Computed values

Task: estimate the HSE03 result for Bi4CdZnO12 (Pm) (remark: doubtful: it includes the strain energy of another functional's geometry).
Answer: energy of mixing from ZnBi2O6 and CdBi2O6 in the Pmn21 structure 6.783 meV/atom